Calculated properties

kotulskite (PdTe) (P63/mmc), +1% biaxial strain in the (0001) plane, other dimensions held
functional: rev-vdW-DF2
density of electronic states g(E) within roughly 0.2 eV on either side of the Fermi level: 0.553 states/eV per atom
⟨v_F⟩: 5.515 10⁵ m/s
strain energy: 3.139 meV atom⁻¹
mean in-plane stress σ_∥ (positive = tensile): 2.113 GPa

AlAg2Ba (R-3m), on the lattice of BaCu2Al
functional: vdW-DF3-opt2
density of electronic states g(E) within roughly 0.2 eV on either side of the Fermi level: 0.512 states/eV per atom
⟨v_F⟩: 6.196 10⁵ m/s

InMo3 (P4/mmm), on the lattice of Ta3In
functional: GGA-PBEsol
density of electronic states g(E) within roughly 0.2 eV on either side of the Fermi level: 0.718 states/eV per atom
⟨v_F⟩: 3.114 10⁵ m/s

TiNb2C3 (Immm)
functional: r²SCAN
density of electronic states g(E) within roughly 0.2 eV on either side of the Fermi level: 0.314 states/eV per atom
direction-averaged Drude plasma frequency: 6.234 eV
direction-averaged ρλ: 9.325 10⁻¹⁶ Ω m²

Sn2AlMgBa (I-4m2)
functional: MS2
density of electronic states g(E) within roughly 0.2 eV on either side of the Fermi level: 0.431 states/eV per atom

PtSi2 (Pnnm)
functional: optB88-vdW
density of electronic states g(E) within roughly 0.2 eV on either side of the Fermi level: 0.330 states/eV per atom

SnAgY2 (Fm-3m)
functional: r2SCAN-L
density of electronic states g(E) within roughly 0.2 eV on either side of the Fermi level: 0.935 states/eV per atom
⟨v_F⟩: 2.391 10⁵ m/s

Ru4TaCN4 (P3m1), on the lattice of TaMo4CN4
functional: GGA-PBEsol
density of electronic states g(E) within roughly 0.2 eV on either side of the Fermi level: 0.785 states/eV per atom